DFT results

*CH₃CH₂OH → *CH₂CH₂OH + *H on CO*-precovered Rh(111), 9.9 CO* nm⁻², surface cell area 1.01 nm² by r2SCAN+rVV10//rev-vdW-DF2 (remark: the same calculation in rev-vdW-DF2 missed its lab check on clean surfaces' barriers; any barrier to entering the layer is left out; the slab's lower magnetic state isn't used) → ETS relative to the gas-phase reactant -0.16 eV
amorphous HfO₂ film surface with an areal OH density of 6.7/nm², reaction HfCl4 → HfCl3* + Cl*, supercell area 1.19 nm², p_gas = 10 Pa by transition-state theory on rev-vdW-DF2//r2SCAN+rVV10 (remark: this method missed its lab check on sticking probabilities; one patch of a glass that a learned potential made) → log10(k/s⁻¹) from the adsorbed state at 250 °C 5.9
ionizing collision of an electron with a free SiF₂Cl molecule producing SiFCl + F⁺ + 2e by r2SCAN-D4//ωB97X-D3(BJ) (remark: not checked against measurements) → thermochemical onset at 0 K 22.38 eV
CdRh₂La₂ (No. 127), crystal structure from r2SCAN by PBEsol + Boltzmann transport with a constant mean free path (remark: the same calculation in r2SCAN missed its lab check) → initial slope dρ_H/dB of the ordinary Hall resistivity for B ∥ a at 295 K (negative if electron-like) -2.72 ×10⁻¹⁰ m³/C, ordinary weak-field Hall coefficient at 295 K with the field along the c axis (negative for electron-like carriers) -5.64 ×10⁻¹⁰ m³/C, directional mean of the ordinary Hall coefficient for ωcτ ≪ 1 at 295 K (RH < 0 for electrons) -3.69 ×10⁻¹⁰ m³/C
the aqueous cleavage of the Si-F bond of SiF3-F by H3PO4, 3 further explicit waters, etchant at 1 mol/L, an alternative to the lowest path found, associative path by ωB97M-V/SMD//B3LYP-D4 (remark: this method missed its lab check) → Gibbs energy of activation at 25 °C taken as the largest increase from the reactants or any preceding minimum 66.0 kJ mol⁻¹
rutile (titanium dioxide), H interstitial paired with a H interstitial (Hᵢ–Hᵢ), charge +1, spin 1/2, about C1 symmetry, nucleus: O with 3 Ti at 1.87 to 2.03 Å, 2.03 Å from the atom with the most spin by r2SCAN on HSE06 geometries (remark: this charge is never the stable one) → local spin population from Voronoi analysis 0.010 electrons
Pd₁₅P₂ (No. 148), crystal structure from r2SCAN by DFT (PBEsol) → G/A (ballistic) across (0001) 0.349 ×10¹⁵ S/m², G/A (ballistic) across (101̄0) 0.353 ×10¹⁵ S/m², G/A (ballistic) across (112̄0) 0.352 ×10¹⁵ S/m², G/A (ballistic) across (101̄1) 0.351 ×10¹⁵ S/m²
in-plane Se divacancy in free-standing puckered monolayer SnSe by hybrid DFT (HSE06) (remark: such sites, shapes and spins missed their lab check) → net magnetic moment from spin at q = +2 0.0 μ_B, net magnetic moment from spin at q = +1 1 μ_B, net magnetic moment from spin at q = 0 0.0 μ_B, net magnetic moment from spin at q = -1 1 μ_B, net magnetic moment from spin at q = -2 0.0 μ_B
mono-H-terminated Si(111), one H per top-layer Si, etch step (*Si)SiHF2 → *SiF + SiHF(g) (SiHF leaving), 1.15 nm² surface cell by HSE06-D3(BJ)//r2SCAN+rVV10 (remark: r2SCAN+rVV10 missed its lab check on barriers; the products lie above the transition state; the saddle covers only part of the step; the saddle may be that of another motion) → reaction barrier 2.51 eV, overall barrier including desorption (largest rise from any state to a later one) 2.98 eV
amorphous indium gallium oxide with an atomic In:Ga ratio of 1:1, random atom, free of defects by LAK ΔSCF on r2SCAN geometries (remark: not checked against measurements; a learned potential made the glass) → Ga 2p XPS binding-energy shift from the element's mean in the defect-free film (8-site average) 0.05 eV, Ga 2p BE shift vs. the defect-free film's Ga mean (lowest of 8 sites) -0.34 eV, Ga 2p core-level binding energy shift relative to the Ga average in the defect-free film (maximum over 8 sites) 0.30 eV, site-to-site variation (1σ) in the Ga 2p core-level shift across 8 sites 0.22 eV, site-averaged Ga 2p CLS in 4-fold oxygen coordination (5 sites, site BE minus mean Ga BE in the defect-free film) 0.18 eV, site-averaged Ga 2p CLS in 5-fold oxygen coordination (3 sites, site BE minus mean Ga BE in the defect-free film) -0.17 eV
gaseous ReCl4 by PBE0-D3(BJ) (remark: a ground state's spin is unsure) → μ 0.00 D, HOMO eigenvalue -6.97 eV, calculated frontier orbital energy gap 3.18 eV, zero-point vibrational energy (ZPVE) 12.5 kJ mol⁻¹, standard molar entropy at 298 K 388 J/(mol K), strongest IR band position (harmonic) 383 1/cm
amorphous indium zinc oxide with an atomic In:Zn ratio of 2:1, O atom (neighbours In at 2.13 Å (which has 5 O), In at 2.22 Å (5 O), In at 2.25 Å (5 O), In at 2.31 Å (6 O); 2.76 Å from the defect) at an O vacancy (charge +2; the missing O was bonded to 3 In; nearest metals In at 2.2 Å, In at 2.2 Å, In at 2.8 Å, In at 3.3 Å and In at 3.6 Å) by r2SCAN ΔSCF (remark: not checked against measurements; a learned potential made the glass; includes a lasting rearrangement of the glass; without the cell's charged background, about 0.2 eV higher per unit of positive charge) → oxygen 1s core-level binding energy minus its mean value in the film without defects 1.03 eV
O-deficient orthorhombic Pca2_1 HfO₂ with uncompensated vacancies on 1.56% of the O sites, (001)-oriented layer strained -2% along both in-plane axes, Hf₃₂O₆₃ cell by DFT (PBEsol) (remark: not checked against measurements) → εr^S (static, mean) 20.9, static dielectric constant perpendicular to the film plane at constant strain 21.4, one third of the trace of the optical dielectric tensor 5.34, static dielectric constant along the long a axis at fixed strain 18.7, static dielectric tensor component ε22 at constant strain 22.5, εc at fixed strain (static, polar axis) 21.4
silicon carbide (SiC) (No. 186), 4H, tensile loading ∥ [21̄1̄3], uniaxial stress state by RPBE (remark: the same calculation in r2SCAN missed its lab check) → ideal tensile strength (first maximum of the true stress) 44.7 GPa
the gas-phase reaction CH3C(CH2)NH2 → CH2C(CH2)NH2 + H by ωB97M(2)//PBE0-D3(BJ) (remark: not checked against measurements) → reaction enthalpy at 298 K 378.8 kJ mol⁻¹
cubic diamond (carbon), substitutional Ni (NiC) by DD-RSH-CAM (remark: this method missed its lab check) → max. stable charge state q 2 e, minimum stable charge state -2 e
amorphous indium gallium oxide with an atomic In:Ga ratio of 1:2, H atom (neighbours Ga at 2.11 Å (which has 4 O); nearest O at 2.28 and 2.28 Å) with the most spin in its sphere at interstitial H (charge 0; as H on metal; nearest metals Ga at 2.1 Å, Ga at 2.5 Å, In at 2.5 Å, Ga at 2.6 Å and Ga at 3.1 Å) by DFT (r2SCAN) (remark: a learned potential made the glass; this form is never the stable one in HSE06) → ¹H Fermi contact hyperfine coupling 1245 MHz, smallest-magnitude eigenvalue of the ¹H hyperfine matrix 1239 MHz, intermediate-magnitude principal value of the ¹H hyperfine tensor 1247 MHz, ¹H hyperfine interaction along the principal axis of strongest coupling 1248 MHz
reaction Ti(CH2)* → Ti* + CH2* on Al-terminated γ-TiAl(110) by harmonic transition-state theory on RPBE//rev-vdW-DF2 (remark: the saddle has no imaginary mode on a rigid slab; the barrier may be too low, as DFT didn't follow the whole path) → log10 kf(200 °C) in s⁻¹ 3.3, log10 kf(300 °C) in s⁻¹ 5.0, log10 kf(400 °C) in s⁻¹ 6.2, log10 of the reverse rate constant in s⁻¹ at 300 °C, per site at unit coverages 8.1
Ti5Si3 (P63/mcm), interstitial Co by DFT (r2SCAN) (remark: not checked against measurements) → Co defect formation energy (reference: elemental bulk Co) 0.70 eV
electron-impact fragmentation of TiF₃Cl gas into the cation TiF₃⁺ and the atomic anion Cl⁻ by PBE0-D3(BJ)//ωB97X-D3(BJ) (remark: not checked against measurements) → thermochemical onset at 0 K 9.86 eV
β-silicon nitride, B substitutional on Si paired with a P substitutional on Si (BSi–PSi), charge 0, C1 symmetry, local vibrational mode: the highest of 6, mostly of atoms other than the defect's P and B, in a phonon gap by RPBE at r2SCAN's lattice (remark: its lab check passed, but had no case like this) → vibrational frequency in the harmonic approximation 835 1/cm
CH₂* on Al-terminated RuAl(100) by optB88-vdW//rev-vdW-DF2 (remark: the same calculation in rev-vdW-DF2 missed its lab check) → E_f (vs. CH₄(g), H₂(g)) 0.98 eV
amorphous Ga-Zn oxide (Ga:Zn = 2:1), O vacancy holding one H (charge 0; as H on metal; the missing O was bonded to 3 Ga; nearest metals Ga at 1.5 Å, Ga at 2.0 Å, Ga at 2.7 Å, Zn at 2.8 Å and Zn at 3.4 Å) by HSE06 on r2SCAN geometries (remark: not checked against measurements; a learned potential made the glass; this form is never the stable one in HSE06) → standard deviation of the full EPR spectrum due to In, Ga and H hyperfine splittings 46.2 mT, root-mean-square width of the entire electron spin resonance spectrum arising from indium, gallium and hydrogen hyperfine interactions (neglecting the nucleus that broadens it most) 3.8 mT, unpaired-spin participation ratio relative to the cell size (about 170 atoms) 0.037
bare α-Al2O3(0001), recoil ejection of Al from the surface, kick 25° from the outward normal at a random open azimuth to the Al atom, which has 3 Al-O bonds to the surface and is outermost, 1.37 nm² cell at 0 K, one trajectory after a recoil of 18.42 eV by r2SCAN molecular dynamics → instantaneous Ek of Al in the surface-normal direction at 52.48 fs 2.43 eV, instantaneous Ek of Al in the surface-normal direction at 64.92 fs 1.95 eV
the gas-phase dissociative ionization e⁻ + Ti(iPr)(OMe)3 → Ti(OMe)3⁺ + iPr + 2 e⁻ by B2GP-PLYP-D3(BJ)//ωB97X-D3(BJ) (remark: not checked against measurements) → thermochemical onset at 0 K 8.64 eV
H-transfer step from adsorbed CCHCH(O)CH₂CC to the W(110) surface, CCHCH(O)CH₂CC* → CCCH₂CH(O)CC* + H* by harmonic transition-state theory on RPBE//rev-vdW-DF2 → log10 kf(200 °C) in s⁻¹ 6.0, log10 kf(300 °C) in s⁻¹ 7.4, log10 kf(400 °C) in s⁻¹ 8.3, log10 of the reverse rate constant in s⁻¹ at 300 °C, per site at unit coverages 5.1
methylated amorphous SiO2 (a model of SiOCH), with 2.8 Si-CH3 and 1.4 OH per nm², carrying the product of O-H* + MoO2Br2 → O-MoO2Br* + HBr, H2 adsorbed, 1.45 nm² cell, gas at 10 Pa by transition-state theory on r2SCAN+rVV10 (remark: not checked against measurements; one patch of a glass that a learned potential made; the slab may have a lower form) → log10(equilibrium coverage) of the molecularly adsorbed species at 250 °C, as a fraction of sites and with reactions neglected -7.5
•C≡Si_3 centre near the polar-face 4H-SiC/SiO₂ interface, distance from interface 2 0.9 Å, within 4H-SiC, (0001̄) C-face in contact with SiO₂ by TASK (remark: one site in one model; the same calculation in HSE06 failed its lab check) → E(0/-1) − EV in terms of the 4H-SiC valence band edge 1.47 eV
wurtzite GaN with Zn on 4.17% of the cation sites and Ge on 4.17% of the cation sites, stress-free, one quasi-random Ga44Zn2Ge2N48 cell by DFT (PBEsol) (remark: not checked against measurements) → static dielectric constant perpendicular to c at fixed strain 10.25, εzz (static, z ∥ c) at constant strain 11.33
w-GaN with 2.08% As on the anion sublattice, Ga₄₈N₄₇As cell at its equilibrium lattice parameters by hybrid DFT (HSE06) (remark: this method missed its lab check) → calculated band gap (counting any defect levels) 2.6 eV
H–I bond scission of HI* to H* + I* over the Si termination of TaSi₂(101̄2) by optB88-vdW//rev-vdW-DF2 (remark: the same calculation in rev-vdW-DF2 missed its lab check) → barrier height from the adsorbed reactant to the transition state 0.05 eV, ETS relative to the gas-phase reactant -0.33 eV
Ir_Ta substitutional defect in amorphous Ru₃₇Ta₃₇N₂₆, arithmetic mean over sites by DFT (r2SCAN) (remark: not checked against measurements; a learned potential made the glass; only 2 sites gave a value) → substitutional energy with respect to bulk iridium and bulk tantalum 1.91 eV